Computed values

Q: What does PBEsol ΔSCF on r2SCAN+rVV10 geometries give for a surface Zn atom (bonded to F, and to C of the adsorbate; 0.4 Å above the adsorbate-free surface's top heavy atom) beside reacted GaMe3 (split into C2H6Ga (on F and O) and CH3 (on Zn)) on wurtzite ZnO(10-10) face after fluorination to 11.9 F atoms per nm² (0.75 nm⁻² coverage) (remark: its lab check passed, but had no case like this; the surface is metastable, as it has a lower form; its calibration, in a metal, may not carry over; other products may be lower)?
A: The Zn 2p3/2 BE (vs. E_vac of the adsorbate-free surface, one-point calibration to experiment) is 1029.04 eV.